Simulation summary

Formula & Theory & Remark & Pt-C distance in the transition state (breaking bond) [Å] & Net Bader charge on the adsorbate in the transition state [e] & Zero-point correction to the forward barrier [eV] \\
\hline
the reaction Pt(cyclo[C(CH2)CHCHCHCH])* → Pt* + cyclo[C(CH2)CHCHCHCH]* on Si-terminated PtSi(011) (axes b < a < c) & rev-vdW-DF2 & the saddle has no imaginary mode on a rigid slab & 3.01 & -1.93 & 0.00 \\